formula  symmetry  case  method  remark  result
TiMnPtAl  F-43m  -  DFT-r2SCAN  without LO-TO splitting  highest optical phonon frequency at Γ 327 cm^-1
NdOBr  P4/nmm  hole-type charge carriers  r2SCAN+SOC  -  thermopower S with 1e+18 carriers/cm³ at 900 K 763 μV K⁻¹; thermopower S with 1e+19 carriers/cm³ at 900 K 565 μV K⁻¹; thermopower S with 1e+20 carriers/cm³ at 900 K 368 μV K⁻¹; thermopower S with 1e+21 carriers/cm³ at 900 K 180 μV K⁻¹
Ru2Sn3  P-4c2  Ru(3d) photoemission peak, reference: ruthenium, in space group 194  DFT-r2SCAN  -  core-electron binding energy (CEBE) measured from the Fermi level 279.46 eV; chemical shift of the core level -0.54 eV; ΔBE (initial-state contribution) -0.77 eV; screening contribution to the core-level shift 0.24 eV
τ-boride Ti3Co20B6  -  -  DFT-r2SCAN  -  vibrational Helmholtz free energy at 50 K 53 meV/atom; vibrational Helmholtz free energy at 100 K 52 meV/atom; vibrational Helmholtz free energy at 200 K 43 meV/atom; vibrational Helmholtz free energy at 298 K 24 meV/atom; vibrational Helmholtz free energy at 600 K -70 meV/atom; vibrational Helmholtz free energy at 1000 K -253 meV/atom